α-cristobalite SiO2(101) with 4.9 single silanols per nm², reaction O-H* + WCl6 → O-WCl5* + HCl (first ligand exchange), 1.63 nm² cell | HSE06-D3(BJ)//r2SCAN+rVV10 (remark: r2SCAN+rVV10 missed its lab check on barriers; a lower path may exist) | ΔE‡ relative to the adsorbed reactants 0.78 eV | saddle-point energy relative to the reactant asymptote 0.12 eV | activation barrier for the reverse reaction, starting from the adsorbed products 1.18 eV | overall kinetic barrier (largest E_later − E_earlier over all pairs of states, counting desorption) 0.78 eV